Computed values

Within HSE06 ΔSCF on r2SCAN geometries, a Ga atom (with a share of the trapped electrons; neighbours O at 1.84, 1.90 and 1.96 Å; nearest metal Ga at 2.46 Å; 4.71 Å from the defect) at an O vacancy holding one H (charge -1; as H on metal; the missing O was bonded to 3 Ga; nearest metals Ga at 1.7 Å, Ga at 1.8 Å, Ga at 2.5 Å, Ga at 3.0 Å and Ga at 3.7 Å) in glassy Ga2O3 (remark: not checked against measurements; a learned potential made the glass; metals trap two of the electrons, and in HSE06 such forms are almost never as stable as charge +1; without the cell's charged background, about 0.2 eV higher per unit of positive charge) is found to have a Ga 2p chemical shift in binding energy, referenced to the average of all Ga sites in the defect-free film of -0.47 eV. Within LAK ΔSCF on r2SCAN geometries, a Ga atom (neighbours O at 1.85, 1.88 and 1.92 Å; H at 1.56 Å; nearest metal Zn at 2.88 Å; 1.56 Å from the defect) at interstitial H (charge -1; as H on metal; nearest metals Ga at 1.6 Å, Zn at 2.1 Å, In at 2.7 Å, Zn at 3.2 Å and Ga at 3.3 Å) in non-crystalline In–Ga–Zn oxide with [In]:[Ga]:[Zn] = 1:3:6 (remark: not checked against measurements; a learned potential made the glass; usually not the lowest form at this charge; includes a lasting rearrangement of the glass; without the cell's charged background, about 0.2 eV higher per unit of positive charge) is found to have a Ga 2p chemical shift in binding energy, referenced to the average of all Ga sites in the defect-free film of 0.10 eV. Within r2SCAN ΔSCF, a Ga atom (with a share of the trapped electrons; neighbours O at 1.89, 1.95, 2.00 and 2.02 Å; nearest metal Ga at 2.57 Å; 1.74 Å from the defect) at an O vacancy (charge 0; the missing O was bonded to 3 Ga; nearest metals Ga at 1.6 Å, Ga at 1.7 Å, Ga at 2.4 Å, Ga at 2.8 Å and Zn at 3.1 Å) in a-GaZnO (Ga:Zn = 2:1) (remark: not checked against measurements; a learned potential made the glass; includes a lasting rearrangement of the glass) is found to have a Ga 2p chemical shift in binding energy, referenced to the average of all Ga sites in the defect-free film of -1.16 eV. A Ga atom (with a share of the trapped electrons; neighbours O at 1.90, 1.92 and 1.94 Å; nearest metal Zn at 2.59 Å; 3.98 Å from the defect) at an O vacancy holding one H (charge -1; as H on metal; the missing O was bonded to 1 In, 2 Ga and 1 Zn; nearest metals Ga at 1.8 Å, Ga at 2.1 Å, In at 2.3 Å, Zn at 2.4 Å and In at 3.7 Å) in amorphous InGaZnO4 was studied in LAK ΔSCF on r2SCAN geometries (remark: not checked against measurements; a learned potential made the glass; metals trap two of the electrons, and in HSE06 such forms are almost never as stable as charge +1; without the cell's charged background, about 0.2 eV higher per unit of positive charge), where its Ga 2p chemical shift in binding energy, referenced to the average of all Ga sites in the defect-free film equals -0.52 eV.